Simulation summary

ferroelectric orthorhombic hafnium oxide (ε_biax = -1% in the (100) plane) was studied in DD-RSH-CAM, where its theoretical E_gap equals 7.20 eV. In experiments on unstrained HfO2 (monoclinic, P21/c), the band gap is 6.0 eV (approximate).